ordered Ba₀.₅Ca₀.₅Te₂ (P4/nbm), calcium-site scandium, 1 out of 8
functional: hybrid DFT (HSE06)
remark: doubtful: it includes the strain energy of another functional's geometry
substitution energy: 1.3 eV

SnAg₂MgTe₄ (I4̄), silver-site lead (site 2 of 2), 1 out of 8
functional: DFT (PBEsol)
remark: doubtful
substitution energy: 0.3 eV

rutile-type SiO₂, silicon-site selenium, 1 out of 8
functional: PET-OMat-S+D3(BJ) (machine-learned potential)
substitution energy: 8.5 eV

MgZn2Te3 (Cc), Se substituting for Te (site 3 of 3), 1 in 18
functional: DFT (PBEsol)
substitution energy: -0.5 eV

Cu₂Ag (P3̄m1), silver-site cadmium, 1 out of 9
functional: PET-MAD-S 1.6 (machine-learned potential)
substitution energy: 0.0 eV

Pt2In3 (P-3m1), Al substituting for Pt, 1 in 12
functional: DFT (r2SCAN)
remark: doubtful
substitution energy: 1.9 eV

GaPt₆Cr (P4/mmm), gallium-site cadmium, 1 out of 4
functional: DFT (r2SCAN)
substitution energy: 0.8 eV

stannite HgCu₂SiTe₄, tellurium-site selenium, 1 out of 16
functional: DFT (r2SCAN)
substitution energy: -0.3 eV

NbMo5 (C2/m), Hf substituting for Nb, 1 in 6
functional: DFT (r2SCAN)
remark: doubtful
substitution energy: 0.1 eV

Magnéli phase Ti₆O₁₁, oxygen-site fluorine (site 1 of 11), 1 out of 22
functional: SevenNet-l3i5 (machine-learned potential)
substitution energy: 0.2 eV

CuAu₃Mg₄ (R3̄m), gold-site platinum (14-fold site), 1 out of 12
functional: DFT (r2SCAN)
substitution energy: -0.7 eV

SrB₂S₄ (P2/m), sulfur-site oxygen (site 2 of 2), 1 out of 16
functional: DFT (r2SCAN)
substitution energy: -2.4 eV

TaNb₂VC₄ (R3̄m), carbon-site germanium (next to 3 Nb and 3 Ta), 1 out of 16
functional: MACE-MPA-0 (machine-learned potential)
substitution energy: 3.3 eV

GaIn₄P₂As₃ (C2), indium-site mercury (next to 3 As and 1 P), 1 out of 12
functional: PBEsol+D3(BJ)
remark: doubtful: it includes the strain energy of another functional's geometry
substitution energy: 1.2 eV

NaAgF2 (R-3m), Mg substituting for Na, 1 in 7
functional: DFT (PBEsol)
substitution energy: -1.6 eV

Mg₃Sr₄ (Cmmm), magnesium-site zinc, 1 out of 12
functional: hybrid DFT (HSE06)
substitution energy: 0.2 eV

Ga₃In₃As₂Sb₄ (Pmm2), gallium-site zinc (site 1 of 3), 1 out of 6
functional: DFT (r2SCAN)
substitution energy: 0.4 eV

ZnHg₃S₂Se₂ (Cmm2), zinc-site bismuth, 1 out of 4
functional: r2SCAN+D3(BJ)-ATM+SOC
remark: doubtful: it includes the strain energy of another functional's geometry
substitution energy: 2.4 eV

SbS₂ (C2/m), antimony-site tellurium (site 2 of 2), 1 out of 12
functional: SevenNet-0+D3(BJ) (machine-learned potential)
substitution energy: 1.0 eV

cinnabar-type CdTe (P3121), Au substituting for Cd, 1 in 12
functional: DFT (r2SCAN)
remark: doubtful
substitution energy: 1.4 eV

CaZnF5 (C2/c), Cd substituting for Zn, 1 in 4
functional: AM05
remark: doubtful: it includes the strain energy of another functional's geometry
substitution energy: 0.6 eV

MnMgC₂O₆ (R3̄), manganese-site iron, 1 out of 4
functional: DFT (PBEsol)
substitution energy: 1.3 eV

FeCo2NiB4 (Pm), Al substituting for Fe, 1 in 4
functional: BEEF-vdW
remark: doubtful: it includes the strain energy of another functional's geometry
substitution energy: 1.1 eV

ZnSrSb₂ (P4/nmm), strontium-site potassium, 1 out of 8
functional: r2SCAN+SOC
remark: doubtful: it includes the strain energy of another functional's geometry
substitution energy: 1.4 eV

InZnAu₁₄ (P4/mmm), gold-site silver (site 2 of 5), 1 out of 28
functional: DFT (PBEsol)
substitution energy: -0.2 eV

MnMoNbTa (P4mm), manganese-site iron, 1 out of 8
functional: mBEEF
remark: doubtful: it includes the strain energy of another functional's geometry
substitution energy: 0.0 eV

Mo3B2 (P4/mbm), Al substituting for Mo (6-fold site), 1 in 18
functional: DFT (r2SCAN)
substitution energy: 0.9 eV

RuB (P6̄m2), ruthenium-site cobalt, 1 out of 18
functional: r2SCAN+rVV10
substitution energy: 1.1 eV

K2AuP (Cmcm), Bi substituting for P, 1 in 8
functional: WC
remark: doubtful: it includes the strain energy of another functional's geometry
substitution energy: 0.5 eV

SnGe6S3Te4 (Cm), N substituting for S (next to 3 Ge), 1 in 6
functional: SevenNet-l3i5 (machine-learned potential)
substitution energy: 1.4 eV

SnMg₂GeN₄ (Pmn2₁), tin-site lead, 1 out of 4
functional: DFT (PBEsol)
substitution energy: 1.9 eV

In₄La₃Ge (I4/mcm), germanium-site silicon, 1 out of 4
functional: MS-PBEl
remark: doubtful: it includes the strain energy of another functional's geometry
substitution energy: 0.6 eV